Computed values

* Be4 Pd1 Zn1 in F$\bar{4}$3m, #216: DFT (r2SCAN) formation energy -0.32 eV per atom
* Au2 Cu1 Ti3 in Pmma, #51: DFT (r2SCAN) shear modulus 45 GPa, Young's modulus E 123 GPa
* In3 P4 Tl1 in P$\bar{4}$3m, #215: r2SCAN+rVV10 V/N 25.9 Å^3/atom
* ordered Hf$_{0.2}$Ti$_{0.8}$O$_{2}$ in P$\bar{4}$2$_{1}$m, #113: r2SCAN+U bulk elastic modulus 226 GPa
* As6 Ge2 Pt9(111) slab in Fm$\bar{3}$m, #225: r2SCAN+rVV10 E$_{surf}$ 1.03 J m⁻²
* beta-MoGe$_{2}$: DFT (r2SCAN) root-mean-square Fermi speed ⟨v_F²⟩^(1/2) 5.15 10⁵ m/s, plasma frequency along the a axis 2.01 eV, plasma frequency along the b axis 2.01 eV, plasma frequency ω$_{p}$ along c 2.57 eV
* NbZn2Al in P4/mmm: RPA on RPBE's orbitals, for r2SCAN's lowest face surface formation energy calculated within the random-phase approximation (RPA) 2.04 J m⁻²
* Ti2VFe6AlSi2 in Immm: r2SCAN+rVV10 shear modulus 172 GPa, Young's modulus E 419 GPa
* Al6 Ni1 Pt3(01$\bar{1}$2) slab in P3m1, #156: RPBE carbon adsorption energy calculated with the RPBE functional 3.12 eV, oxygen adsorption energy calculated with the RPBE functional -0.63 eV, carbon adsorption energy minus oxygen adsorption energy calculated with the RPBE functional 3.75 eV
* Cu1 Hf4 Mo4 Re3 in P3m1, #156: DFT (r2SCAN) V/N 17.2 Å^3/atom
* Bi1 Li8 O12 Pb2 Tl1 in P2, #3: G₀W₀@r2SCAN (with r2SCAN's spin-orbit coupling added) calculated direct bandgap E$_{g}$,dir (G0W0 with SOC) 2.58 eV, calculated G0W0+SOC direct–fundamental gap difference 0.17 eV
* As1 La1 O1 Pd1(10$\bar{1}$4) slab in R$\bar{3}$m, #166: RPBE RPBE adsorption energy of CO -0.57 eV
* Y3Ni2RhSb3 in Pnma: DFT (r2SCAN) V/N 20.5 Å^3/atom
* NdAgCl4 in P3, (10-10) surface: r2SCAN+rVV10 E$_{surf}$ 0.43 J m⁻²
* Ba2(PO4)I in Pbcm, (010) surface, against: Si: band alignment (HSE06, as a correction to r2SCAN+rVV10) electron barrier height Φ$_{e}$ from silicon calculated with the HSE06 hybrid functional 3.06 eV, HSE06 valence band offset E$_{v}$(Si) − E$_{v}$(material) 1.11 eV, HSE06 carrier barrier min(ΔE$_{c}$, ΔE$_{v}$) from Si 1.11 eV
* Ga2 Ge1 Ni2 in P$\bar{3}$m1, #164: DFT (r2SCAN) V/N 13.7 Å^3/atom